Computed values

## double perovskite WCaSr₂O₆ (#14), at 300 K
r²SCAN results
frequency below which phonons contribute 50% of κ_L in 100 nm grains: 65 1/cm
frequency below which phonons contribute 90% of κ_L in 100 nm grains: 246 1/cm

## K2LiAlH6 (R-3m)
r²SCAN results
pressure coefficient dω/dp of the highest optical phonon: 35.4 cm-1/GPa
Grüneisen parameter of the highest-frequency mode: 0.65
minimum mode Grüneisen parameter γ_min (ω ≥ 50 cm-1): 0.26
incompressibility: 28 GPa